LAK on r2SCAN geometries run on amorphous InGaZnO₄ cooled from the melt at 3 K/ps, O atom (bonded to 2 In and 1 Zn; 3.86 Å from the defect) at an O vacancy holding one H (charge -1; as H on metal; the missing O was bonded to 2 Ga and 1 Zn; nearest metals Ga at 1.6 Å, Zn at 1.7 Å, Ga at 2.1 Å, Ga at 3.1 Å and Zn at 3.5 Å) (remark: such values missed their lab check; a learned potential made the glass; it may ionize in a larger cell; metals trap two of the electrons, and in HSE06 such forms are almost never as stable as charge +1) finished: C_Q(¹⁷O) = 5.11 MHz